Simulation summary

Task: estimate the RPBE result for Bi at the Σ13 (320)[001] symmetric tilt grain boundary in fcc Cu (one solute atom per 0.69 nm²) (remark: only its sign in r2SCAN was checked against measurements).
Answer: Rice-Wang change in the work of separation per solute atom (negative if embrittling) (solute left where the cleavage finds it) -1.15 eV

Task: estimate the RPBE result for Sb at the (10-12)[1-210] symmetric tilt grain boundary in hcp Ru (one solute atom per 0.69 nm²) (remark: only its sign in r2SCAN was checked against measurements).
Answer: Rice-Wang change in the work of separation per solute atom (negative if embrittling) (solute left where the cleavage finds it) -0.98 eV

Task: estimate the r2SCAN meta-GGA result for Au solute at the Σ13 (431)/[-111] symmetrical tilt grain boundary of bcc Mo (one solute per 1.01 nm² of boundary area) (remark: only its sign was checked against measurements).
Answer: Rice-Wang change in the work of separation per solute atom (negative if embrittling) (solute at its most stable site on either fracture surface) -1.37 eV and change in the work of separation per area (solute at its most stable site on either fracture surface) -0.22 J/m²

Task: estimate the r2SCAN meta-GGA result for interstitial H at the Σ5 (310)[001] STGB in CaF2-type CoSi2 (one solute per 0.89 nm² of boundary area) (remark: not checked against measurements; the fracture surfaces are metastable; the host has moments that may be an artifact).
Answer: Rice-Wang change in the work of separation per solute atom (negative if embrittling) (solute at its most stable site on either fracture surface) -0.94 eV, change in the work of separation per area (solute at its most stable site on either fracture surface) -0.17 J/m² and free-surface segregation energy from an interstitial site in bulk CoSi2 (negative if bound) (solute at its most stable site on either fracture surface) -1.77 eV